Computed values

Q: What does LAK with a full core hole on r2SCAN geometries give for an O atom (neighbours In at 2.05 Å (which has 5 O), In at 2.15 Å (5 O), In at 2.31 Å (6 O), In at 2.54 Å (6 O); 2.59 Å from the defect) at an O vacancy (charge +2; the missing O was bonded to 3 In and 1 Zn; nearest metals In at 2.4 Å, In at 2.5 Å, Zn at 2.7 Å, In at 2.9 Å and Zn at 3.1 Å) in amorphous In-Ga-Zn oxide (In:Ga:Zn = 5:1:6) (1 eV broadening, energy scale calibrated to ZnO's measured peak) (remark: not checked against measurements; a learned potential made the glass)?
A: The absolute height of the 1st of 4 peaks in the oxygen K-edge absorption spectrum is 0.39 Mb, the peak absorption cross section at the oxygen K edge (2nd peak out of 4) is 0.80 Mb, the oxygen K-edge X-ray absorption cross section at peak 3 of 4 is 0.66 Mb and the maximum cross-section of the 4th of 4 peaks in the O K-edge absorption spectrum is 0.61 Mb.

Q: What does r2SCAN with half a core hole give for an O atom (neighbours Ga at 1.84 Å (which has 4 O), In at 2.08 Å (6 O), In at 2.23 Å (7 O), In at 2.37 Å (6 O)) in a-In-Ga-O (cation ratio In:Ga = 1:1) (defect-free, quenched sample 4, 1 eV broadening, energy scale calibrated to ZnO's measured peak) (remark: not checked against measurements; a learned potential made the glass)?
A: The absolute height of the 1st of 2 peaks in the oxygen K-edge absorption spectrum is 0.85 Mb and the peak absorption cross section at the oxygen K edge (2nd peak out of 2) is 1.08 Mb.

Task: estimate the LAK with a full core hole on r2SCAN geometries result for an O atom (neighbours Ga at 1.96 Å (which has 4 O), In at 2.11 Å (5 O), In at 2.16 Å (5 O), In at 2.65 Å (6 O); 1.96 Å from the defect) at an O vacancy (charge +2; the missing O was bonded to 3 In and 1 Ga; nearest metals In at 2.2 Å, In at 2.3 Å, In at 2.4 Å, Ga at 2.4 Å and In at 3.1 Å) in a-InGaZnO (In:Ga:Zn = 4:1:1) (1 eV broadening, energy scale calibrated to ZnO's measured peak) (remark: not checked against measurements; a learned potential made the glass).
Answer: absolute height of the 1st of 3 peaks in the oxygen K-edge absorption spectrum 1.23 Mb, peak absorption cross section at the oxygen K edge (2nd peak out of 3) 0.53 Mb and oxygen K-edge X-ray absorption cross section at peak 3 of 3 0.48 Mb

Q: What does LAK with a full core hole on r2SCAN geometries give for an O atom (neighbours Ga at 1.86 Å (which has 5 O), Ga at 1.89 Å (4 O), Ga at 1.89 Å (4 O)) in am-Ga₂O₃ (defect-free, quenched sample 3, 1 eV broadening, energy scale calibrated to ZnO's measured peak) (remark: not checked against measurements; a learned potential made the glass)?
A: The absolute height of the 1st of 2 peaks in the oxygen K-edge absorption spectrum is 1.16 Mb and the peak absorption cross section at the oxygen K edge (2nd peak out of 2) is 1.51 Mb.

Q: What does r2SCAN with a full core hole give for an O atom (of a hydroxyl; neighbours Zn at 1.97 Å (which has 4 O), In at 2.13 Å (6 O); H at 0.986 Å; 0.99 Å from the defect) at interstitial H (charge +1; as a hydroxyl; nearest metals Zn at 2.6 Å, In at 2.6 Å, In at 2.8 Å, Zn at 2.8 Å and Ga at 3.0 Å) in a-InGaZnO (In:Ga:Zn = 1:1:2) (1 eV broadening, energy scale calibrated to ZnO's measured peak) (remark: not checked against measurements; a learned potential made the glass)?
A: The absolute height of the 1st of 3 peaks in the oxygen K-edge absorption spectrum is 0.96 Mb, the peak absorption cross section at the oxygen K edge (2nd peak out of 3) is 1.33 Mb and the oxygen K-edge X-ray absorption cross section at peak 3 of 3 is 0.40 Mb.

Q: What does LAK with a full core hole on r2SCAN geometries give for an O atom (neighbours Zn at 1.95 Å (which has 4 O), Zn at 2.00 Å (4 O), Zn at 2.05 Å (4 O), In at 2.06 Å (6 O)) in low-density amorphous InGaZnO₄ (4.75 g/cm³) (defect-free, quenched sample 3, 1 eV broadening, energy scale calibrated to ZnO's measured peak) (remark: not checked against measurements; a learned potential made the glass)?
A: The absolute height of the 1st of 5 peaks in the oxygen K-edge absorption spectrum is 0.89 Mb, the peak absorption cross section at the oxygen K edge (2nd peak out of 5) is 0.90 Mb, the oxygen K-edge X-ray absorption cross section at peak 3 of 5 is 0.66 Mb, the maximum cross-section of the 4th of 5 peaks in the O K-edge absorption spectrum is 0.45 Mb and the maximum cross-section of the 5th of 5 peaks in the O K-edge absorption spectrum is 0.40 Mb.

Task: estimate the r2SCAN with a full core hole result for an O atom (neighbours In at 2.08 Å (which has 5 O), In at 2.11 Å (5 O), In at 2.19 Å (6 O)) in am-In₂O₃ (defect-free, quenched sample 2, 1 eV broadening, energy scale calibrated to ZnO's measured peak) (remark: not checked against measurements; a learned potential made the glass).
Answer: absolute height of the 1st of 5 peaks in the oxygen K-edge absorption spectrum 0.92 Mb, peak absorption cross section at the oxygen K edge (2nd peak out of 5) 0.70 Mb, oxygen K-edge X-ray absorption cross section at peak 3 of 5 0.61 Mb, maximum cross-section of the 4th of 5 peaks in the O K-edge absorption spectrum 0.40 Mb and maximum cross-section of the 5th of 5 peaks in the O K-edge absorption spectrum 0.42 Mb

Q: What does r2SCAN with a full core hole give for an O atom (neighbours Ga at 1.90 Å (which has 4 O), In at 2.13 Å (6 O), In at 2.13 Å (5 O), In at 2.49 Å (6 O)) in a-In-Ga-O (cation ratio In:Ga = 3:1) (defect-free, quenched sample 2, 1 eV broadening, energy scale calibrated to ZnO's measured peak) (remark: not checked against measurements; a learned potential made the glass)?
A: The absolute height of the 1st of 2 peaks in the oxygen K-edge absorption spectrum is 1.21 Mb and the peak absorption cross section at the oxygen K edge (2nd peak out of 2) is 0.97 Mb.

Task: estimate the r2SCAN with a full core hole result for an O atom (neighbours Ga at 1.81 Å (which has 4 O), In at 2.11 Å (5 O), In at 2.34 Å (5 O); 2.06 Å from the defect) at an O vacancy (charge +2; the missing O was bonded to 1 In, 1 Ga and 1 Zn; nearest metals Zn at 1.7 Å, Ga at 2.0 Å, In at 2.3 Å, Ga at 2.6 Å and Ga at 2.8 Å) in a-InGaZnO (In:Ga:Zn = 1:3:2) (1 eV broadening, energy scale calibrated to ZnO's measured peak) (remark: not checked against measurements; a learned potential made the glass).
Answer: absolute height of the 1st of 3 peaks in the oxygen K-edge absorption spectrum 1.07 Mb, peak absorption cross section at the oxygen K edge (2nd peak out of 3) 0.78 Mb and oxygen K-edge X-ray absorption cross section at peak 3 of 3 0.39 Mb

Task: estimate the r2SCAN with a full core hole result for an O atom (neighbours Ga at 1.85 Å (which has 5 O), Zn at 1.97 Å (4 O), Zn at 2.02 Å (4 O), In at 2.25 Å (4 O); 2.87 Å from the defect) at an O vacancy (charge 0; the missing O was bonded to 2 In and 1 Ga; nearest metals In at 1.5 Å, In at 1.6 Å, Ga at 2.9 Å, Ga at 3.1 Å and In at 3.4 Å) in amorphous In-Ga-Zn oxide (In:Ga:Zn = 3:1:2) (1 eV broadening, energy scale calibrated to ZnO's measured peak) (remark: not checked against measurements; a learned potential made the glass; it may ionize in a larger cell; includes a lasting rearrangement of the glass).
Answer: absolute height of the 1st of 3 peaks in the oxygen K-edge absorption spectrum 0.94 Mb, peak absorption cross section at the oxygen K edge (2nd peak out of 3) 0.62 Mb and oxygen K-edge X-ray absorption cross section at peak 3 of 3 0.62 Mb

Q: What does r2SCAN with half a core hole give for the mean spectrum of 8 random O atoms in amorphous In-Ga-Zn oxide (In:Ga:Zn = 1:2:1) (defect-free, quenched sample 3, 1 eV broadening, energy scale calibrated to ZnO's measured peak) (remark: not checked against measurements; a learned potential made the glass)?
A: The absolute height of the 1st of 2 peaks in the oxygen K-edge absorption spectrum is 1.02 Mb and the peak absorption cross section at the oxygen K edge (2nd peak out of 2) is 0.91 Mb.

Task: estimate the r2SCAN with a full core hole result for an O atom (neighbours Ga at 1.83 Å (which has 4 O), Zn at 1.96 Å (4 O), In at 2.24 Å (6 O)) in a-InGaZnO (In:Ga:Zn = 1:3:6) (defect-free, quenched sample 4, rearranged to a lower form, 1 eV broadening, energy scale calibrated to ZnO's measured peak) (remark: not checked against measurements; a learned potential made the glass).
Answer: absolute height of the 1st of 4 peaks in the oxygen K-edge absorption spectrum 1.08 Mb, peak absorption cross section at the oxygen K edge (2nd peak out of 4) 0.56 Mb, oxygen K-edge X-ray absorption cross section at peak 3 of 4 0.49 Mb and maximum cross-section of the 4th of 4 peaks in the O K-edge absorption spectrum 0.52 Mb